Calculations on the reaction N-H* + HfCp(NMe2)3 → N-Hf(C5H5)(NMe2)2* + HNMe2 (HfCp(NMe2)3 = (cyclopentadienyl)tris(dimethylamido)hafnium) at a full inhibitor layer of butanal (bound by butanal → C4H8O*; 0.9 per nm²) on amorphous Si₃N₄, surface groups: 4.3 NH₂/nm² + 4.3 NH/nm² (1.16 nm² periodic slab, gas held at 10 Pa) with transition-state theory on optB88-vdW//r2SCAN+rVV10 (remark: not checked against measurements; its edge-sharing tetrahedra may be unusually reactive; one patch of a glass that a learned potential made; the slab has a lower form; with estimated vibrations) yield an Arrhenius activation energy Ea with the adsorbed state as initial state, T = 250 °C of 0.71 eV, a lg(k/s⁻¹) for the reaction starting from the adsorbed state, 250 °C of 4.2, a base-10 logarithm of the reverse rate coefficient in s⁻¹ at 250 °C of 9.8 and a log10 of the reactive sticking probability at 250 °C of -2.7.
Calculations on the reaction OH* + BuPO3H2 → O2P(OH)Bu* + H2O (BuPO3H2 = butylphosphonic acid) on TiN(111), with a full layer of O in the places of the next N, and H on one O in three (0.93 nm² cell, gas at 10 Pa) with transition-state theory on r2SCAN+rVV10 (remark: this method missed its lab check on sticking probabilities; from a constrained structure, not a true saddle; with estimated vibrations) yield an Arrhenius activation energy Ea with the adsorbed state as initial state, T = 250 °C of 2.46 eV, a log10(A / s⁻¹) for the reaction from the adsorbed state at 250 °C of 11.3, a lg(k/s⁻¹) for the reaction starting from the adsorbed state, 250 °C of -12.5 and a log10 of the reactive sticking probability at 250 °C of -16.7.
Calculations on the reaction O-H* + Hf(NMe2)4 → O-Hf(NMe2)3* + HNMe2 (Hf(NMe2)4 = tetrakis(dimethylamido)hafnium) at a full inhibitor layer of trimethoxy(propyl)silane (bound by Si(nPr)(OMe)3 + H* → SiC5H13O2* + CH4O; 2.5 per nm²) on amorphous HfO2 with 6.7 OH per nm² (1.19 nm² cell, gas at 10 Pa) with transition-state theory on HSE06-D3(BJ)//r2SCAN+rVV10 (remark: not checked against measurements; an unconfirmed saddle; one patch of a glass that a learned potential made; with estimated vibrations) yield an Arrhenius activation energy Ea with the adsorbed state as initial state, T = 250 °C of 2.72 eV, a lg(k/s⁻¹) for the reaction starting from the adsorbed state, 250 °C of -16.3, a base-10 logarithm of the reverse rate coefficient in s⁻¹ at 250 °C of 4.9 and a log10 of the reactive sticking probability at 250 °C of -29.8.
Calculations on the reaction O-H* + HfCp(OMe)3 → O-Hf(C5H5)(OMe)2* + MeOH (HfCp(OMe)3 = (cyclopentadienyl)trimethoxohafnium) at a full inhibitor layer of acetic acid (bound by AcOH + OH* → C2H3O2* + H2O; 3.4 per nm²), less one molecule per cell, on amorphous SiO2 with 4.1 OH per nm² (1.45 nm² cell, gas at 10 Pa) with transition-state theory on optB88-vdW//r2SCAN+rVV10 (remark: not checked against measurements; one patch of a glass that a learned potential made; the slab has a lower form; with estimated vibrations) yield an Arrhenius activation energy Ea with the adsorbed state as initial state, T = 250 °C of 0.41 eV, a lg(k/s⁻¹) for the reaction starting from the adsorbed state, 250 °C of 9.2, a base-10 logarithm of the reverse rate coefficient in s⁻¹ at 250 °C of 7.5, a kB T² d ln k_des/dT for the gaseous product at 250 °C of 0.50 eV, a decadic logarithm of the rate constant for release of the gaseous product from the surface in s⁻¹ at 250 °C of 12.1 and a log10 of the reactive sticking probability at 250 °C of -0.9.
With transition-state theory on rev-vdW-DF2//r2SCAN+rVV10, we obtain for the reaction Hf(NO3)4 → HfN4O12* (with its ring open) at a full inhibitor layer of acetylacetone (enol) (bound by Hacac → C5H7O2* + ½ H2; 2.7 per nm²) on clean Cu(111) (1.48 nm² periodic slab, gas held at 10 Pa) (remark: not checked against measurements; the inhibitors move aside, over an unknown barrier; with estimated vibrations) an Arrhenius activation energy Ea with the adsorbed state as initial state, T = 250 °C of 0.16 eV, a lg(k/s⁻¹) for the reaction starting from the adsorbed state, 250 °C of 11.6, a base-10 logarithm of the reverse rate coefficient in s⁻¹ at 250 °C of -0.7 and a log10 of the reactive sticking probability at 250 °C of 0.0.
With transition-state theory on rev-vdW-DF2//r2SCAN+rVV10, we obtain for the reaction HfCl4 → HfCl3* + Cl* at a full inhibitor layer of (dimethylamino)trimethylsilane (bound by SiMe3(NMe2) → SiC5H14N* + ½ H2; 1.9 per nm²) on clean Ru(0001) (1.57 nm² periodic slab, gas held at 10 Pa) (remark: not checked against measurements; from a constrained structure, not a true saddle; the inhibitors move aside, over an unknown barrier; the top may be a constrained point on the way into the layer; with estimated vibrations) an Arrhenius activation energy Ea with the adsorbed state as initial state, T = 250 °C of 0.78 eV, a lg(k/s⁻¹) for the reaction starting from the adsorbed state, 250 °C of 5.4, a base-10 logarithm of the reverse rate coefficient in s⁻¹ at 250 °C of -3.5 and a log10 of the reactive sticking probability at 250 °C of -8.8.
With transition-state theory on rev-vdW-DF2//r2SCAN+rVV10, we obtain for the reaction O-H* + HfCl4 → O-HfCl3* + HCl at a full inhibitor layer of 3-hexyne (bound by hexyne + H* → C6H11*; 2.7 per nm²), less one molecule per cell, on amorphous MoO₃ with 4.1 OH/nm² (model of the native oxide on Mo) (1.46 nm² periodic slab, gas held at 10 Pa) (remark: not checked against measurements; a surface atom is drawn up, over an unknown barrier; from a constrained structure, not a true saddle; one patch of a glass that a learned potential made; the products lie above the transition state; with estimated vibrations) an Arrhenius activation energy Ea with the adsorbed state as initial state, T = 250 °C of 0.22 eV, a lg(k/s⁻¹) for the reaction starting from the adsorbed state, 250 °C of 11.0 and a log10 of the reactive sticking probability at 250 °C of -1.6.
Calculations on the reaction O-H* + MoO2Cl2 → O-MoO2Cl* + HCl at a full inhibitor layer of HCOOH (bound by HCOOH + OH* → CHO2* + H2O; 4.5 per nm²) on amorphous Al₂O₃ with 7.2 OH per 100 Å² of surface (1.11 nm² periodic slab, gas held at 10 Pa) with transition-state theory on optB88-vdW//r2SCAN+rVV10 (remark: not checked against measurements; an unconfirmed saddle; one patch of a glass that a learned potential made; the slab has a lower form; with estimated vibrations) yield an Arrhenius activation energy Ea with the adsorbed state as initial state, T = 400 °C of 1.82 eV, a lg(k/s⁻¹) for the reaction starting from the adsorbed state, 400 °C of -0.4, a base-10 logarithm of the reverse rate coefficient in s⁻¹ at 400 °C of 10.9 and a log10 of the reactive sticking probability at 400 °C of -10.5.
With transition-state theory on rev-vdW-DF2//r2SCAN+rVV10, we obtain for the reaction Mo(NtBu)2(NMe2)2 → Mo(NtBu)2(NMe2)* + NMe2* (Mo(NtBu)2(NMe2)2 = bis(tert-butylimido)bis(dimethylamido)molybdenum) at a full inhibitor layer of butanethiol (bound by BuSH → C4H9S* + ½ H2; 5.9 per nm²) on clean Mo(110) (1.54 nm² periodic slab, gas held at 10 Pa) (remark: not checked against measurements; a surface atom is drawn up, over an unknown barrier; from a constrained structure, not a true saddle; its electronic state is in doubt; the top may be a constrained point on the way into the layer; with estimated vibrations) an Arrhenius activation energy Ea with the adsorbed state as initial state, T = 250 °C of 7.72 eV, a lg(k/s⁻¹) for the reaction starting from the adsorbed state, 250 °C of -64.8 and a log10 of the reactive sticking probability at 250 °C of -80.2.
Calculations on the reaction HfCp(NMe2)3 → C11H22HfN3* + H* (by C-H scission; HfCp(NMe2)3 = (cyclopentadienyl)tris(dimethylamido)hafnium) at a full inhibitor layer of benzotriazole (bound by benzotriazole → C6H5N3*; 2.0 per nm²), less one molecule per cell, on clean W(110) (1.48 nm² periodic slab, gas held at 10 Pa) with transition-state theory on rev-vdW-DF2//r2SCAN+rVV10 (remark: not checked against measurements; with estimated vibrations) yield an Arrhenius activation energy Ea with the adsorbed state as initial state, T = 250 °C of 1.05 eV, a lg(k/s⁻¹) for the reaction starting from the adsorbed state, 250 °C of 3.0, a base-10 logarithm of the reverse rate coefficient in s⁻¹ at 250 °C of 2.3 and a log10 of the reactive sticking probability at 250 °C of -0.6.
With transition-state theory on r2SCAN+rVV10, we obtain for the reaction SiMe3(NMe2) → C5H14NSi* + H* (by C-H scission; SiMe3(NMe2) = (dimethylamino)trimethylsilane) on clean C54-TiSi₂(001) (1.57 nm² periodic slab, gas held at 10 Pa) (remark: this method missed its lab check on sticking probabilities; includes a rearrangement of the surface; the slab has a lower form) an Arrhenius activation energy Ea with the adsorbed state as initial state, T = 250 °C of 0.81 eV, a log10(A / s⁻¹) for the reaction from the adsorbed state at 250 °C of 12.5 and a lg(k/s⁻¹) for the reaction starting from the adsorbed state, 250 °C of 4.7.
Calculations on the reaction GeCl4 → GeCl3* + Cl* on Si(100)-p(2×2) (bare surface, buckled dimers) (1.18 nm² periodic slab, gas held at 10 Pa) with transition-state theory on r2SCAN+rVV10 (remark: this method missed its lab check on sticking probabilities; a lower path may exist; a lower, reacted state exists) yield an Arrhenius activation energy Ea with the adsorbed state as initial state, T = 250 °C of 0.09 eV, a log10(A / s⁻¹) for the reaction from the adsorbed state at 250 °C of 12.3, a lg(k/s⁻¹) for the reaction starting from the adsorbed state, 250 °C of 11.4, a base-10 logarithm of the reverse rate coefficient in s⁻¹ at 250 °C of -15.0 and a log10 of the reactive sticking probability at 250 °C of -1.0.
With transition-state theory on r2SCAN+rVV10, we obtain for the reaction [C2H3O2]* + HfCl4 → Cl* + [C2H3O2]HfCl3* at a full inhibitor layer of acetic acid (bound by AcOH + OH* → C2H3O2* + H2O; 5.7 per nm²) on OH-covered wurtzite CoO(0001) (5.7 bridging OH/nm²) as a model for the native oxide on Co (1.40 nm² periodic slab, gas held at 10 Pa) (remark: not checked against measurements; a higher saddle may lie on the way; an unconfirmed saddle; with estimated vibrations) an Arrhenius activation energy Ea with the adsorbed state as initial state, T = 250 °C of 0.17 eV, a log10(A / s⁻¹) for the reaction from the adsorbed state at 250 °C of 13.1, a lg(k/s⁻¹) for the reaction starting from the adsorbed state, 250 °C of 11.4 and a lg(rf / s⁻¹) per site, reverse reaction excluded, T = 250 °C of 2.2.
Calculations on the reaction O-[C3H9Si]* + Ti(NMe2)4 → O-Ti(NMe2)3* + [C3H9Si]NMe2 (Ti(NMe2)4 = tetrakis(dimethylamido)titanium) at a full inhibitor layer of (dimethylamino)trimethylsilane (bound by SiMe3(NMe2) + H* → SiC3H9* + C2H7N; 3.4 per nm²) on amorphous TiO₂ with 4.1 OH per 100 Å² of surface (1.46 nm² periodic slab, gas held at 10 Pa) with transition-state theory on r2SCAN+rVV10 (remark: not checked against measurements; an unconfirmed saddle; one patch of a glass that a learned potential made; with estimated vibrations) yield an Arrhenius activation energy Ea with the adsorbed state as initial state, T = 250 °C of 2.24 eV, a log10(A / s⁻¹) for the reaction from the adsorbed state at 250 °C of 7.6, a lg(k/s⁻¹) for the reaction starting from the adsorbed state, 250 °C of -14.0, a base-10 logarithm of the reverse rate coefficient in s⁻¹ at 250 °C of 0.8 and a log10 of the reactive sticking probability at 250 °C of -27.8.
Calculations on the reaction pyridine → C5H4N* + H* (by C-H scission) on Cu₂O(100) with a bridging OH density of 5.6 nm⁻², as a model of the native oxide on Cu (1.43 nm² periodic slab, gas held at 10 Pa) with transition-state theory on rev-vdW-DF2//r2SCAN+rVV10 (remark: this method missed its lab check on sticking probabilities) yield an Arrhenius activation energy Ea with the adsorbed state as initial state, T = 250 °C of 1.50 eV, a lg(k/s⁻¹) for the reaction starting from the adsorbed state, 250 °C of -1.7, a base-10 logarithm of the reverse rate coefficient in s⁻¹ at 250 °C of 1.4 and a lg(rf / s⁻¹) per site, reverse reaction excluded, T = 250 °C of -8.2.